First-principles data

formula, space group, functional, V/N [Å^3/atom]
ScPd5Al2, "I4/mmm, tetragonal", r2SCAN, 15
Fe4CoAl, "P3m1, trigonal", r2SCAN, 12
ScTi2Ga4, "I4/mmm, tetragonal", r2SCAN, 17
Heusler Ru2CrGe, -, r2SCAN, 13